Computed values

HexSH adsorbed on amorphous SiO2 with 2.1 OSiMe3 and 2.1 OH per nm², associative (non-dissociative) adsorption at 0.69 nm⁻²
functional: r2SCAN+rVV10
remark: one small patch, and a learned potential made the glass; the surface is metastable, as it has a lower form
nearest nonbonded approach of adsorbate H to surface Si: 2.89 Å